Simulation summary

When Bi2HgO4 (C2/m) is calculated with r2SCAN+D4, the theoretical band gap is 2.65 eV.
When Cd2P2Se6 (R-3) is measured, the band gap is 2.28 eV (rhombohedral). When cadmium phosphorus triselenide (R-3) is calculated with DD-RSH-CAM with spin-orbit coupling, the theoretical band gap is 2.48 eV.
When KSe (Immm) is calculated with r2SCAN+rVV10, the theoretical band gap is 1.18 eV.
We ran rev-vdW-DF2 on CaCu2NaO4 (Amm2) and found that its theoretical band gap is 0.00 eV.
When kaolinite (Al2H4O9Si2) is calculated with DFT-HSE06, the theoretical band gap is 7.07 eV.
When I6IrTl (R-3) is calculated with DFT-HSE06, the theoretical band gap is 0.00 eV.
We ran DFT-r2SCAN on AuNa2Tl (Fm-3m) and found that its theoretical band gap is 0.00 eV.
When Na2Te5 (P-1) is calculated with DFT-HSE06, the theoretical band gap is 0.67 eV.
We ran DFT-HSE06 on lanthanum oxyselenide (P-3m1) and found that its theoretical band gap is 3.40 eV.
We ran vdW-DF-cx on antimony monoiodide (Pnma) and found that its theoretical band gap is 0.56 eV.
We ran DFT-HSE06 on BaH2S2 (R-3m) and found that its theoretical band gap is 4.14 eV.
We ran DFT-r2SCAN on BaO4TiZn (Cc) and found that its theoretical band gap is 4.31 eV.
When GdIrH6 (F-43m) is calculated with DFT-HSE06, the theoretical band gap is 4.34 eV.
We ran DFT-r2SCAN on O6PmSbTi (P312) (remark: 4f levels left out) and found that its theoretical band gap is 3.43 eV.
In the lab, Mg2NiH4 (C2/c) shows a band gap of 1.68 eV (low-temperature monoclinic, powder, resistivity and reflection). We ran DFT-HSE06 on dimagnesium nickel tetrahydride (C2/c) and found that its theoretical band gap is 2.50 eV.
We ran DFT-HSE06 on LiGeBO4 (I-4) and found that its theoretical band gap is 6.83 eV.
When KLaS4Si (P21) is calculated with DFT-HSE06, the theoretical band gap is 3.74 eV.
When Ge2K2Se5 (C2/c) is calculated with r2SCAN+rVV10, the theoretical band gap is 1.92 eV.
When Li2BiSeBr3 (P3m1) is calculated with r2SCAN+D4, the theoretical band gap is 1.73 eV.
When K3O3Sb (P213) is calculated with DFT-r2SCAN, the theoretical band gap is 3.71 eV.
We ran DD-r2SCANH with spin-orbit coupling on K3Ag3As2 (R-3m) and found that its theoretical band gap is 1.84 eV.
When FH3O7Sc4 (Pm) is calculated with GW (G0W0 from r2SCAN), the theoretical band gap is 6.66 eV.
When Na3AlBi2 (Ibam) is calculated with HSE06 with spin-orbit coupling, the theoretical band gap is 0.16 eV.
When half-Heusler AsCdLi (F-43m) is calculated with DFT-HSE06, the theoretical band gap is 0.74 eV.